First-principles data

Crystal, System, Functional, Remark, "Core-level Al 2p binding energy (from the Fermi level, calibrated to one measured line) [eV]"
metal-insulator-metal structure with Mo(110) electrodes and an amorphous Al2O3 dielectric, Al atom (bonded to 4 O at 1.75 to 1.82 Å; 3.1 Å into the amorphous Al2O3 from the electrode's outer plane) in a stack, r²SCAN ΔSCF, "atoms' shifts narrowly missed their lab check; one small model of the interface; the stack has a lower, rebuilt form; the oxide's binding energies are probably too high", 75.32